Compound  System  Method  Remark  Quadrupole coupling C_Q of ¹⁷O [MHz]
a-InGaZnO4 (low density, 4.75 g/cc)  O atom (bonded to 2 Ga and 1 Zn; to 1 In and 2 Ga without the defect; 3.38 Å from the defect) at an O vacancy (charge 0; the missing O was bonded to 1 In and 2 Zn; nearest metals In at 2.0 Å, Zn at 2.2 Å, Zn at 2.6 Å, Ga at 3.1 Å and Ga at 3.3 Å)  HSE06 on r2SCAN geometries  such values missed their lab check; a learned potential made the glass; includes a lasting rearrangement of the glass; the sign means little, as η is near 1  4.37